Mg5ZnS4TeSe in Pm was studied in PET-MAD-S 1.6 (machine-learned potential), where its shear modulus (Hill average) equals 20.92 GPa, its Young's modulus (Hill average) equals 55.57 GPa, its Poisson's ratio (Hill average) equals 0.328, its longitudinal speed of sound in a polycrystal equals 5.243 km/s, its transverse speed of sound in a polycrystal equals 2.651 km/s and its elastic Debye temperature equals 305.7 K.
Within r²SCAN, LuAsO3 in R3m, No. 160 is found to have a bulk modulus of 83 GPa.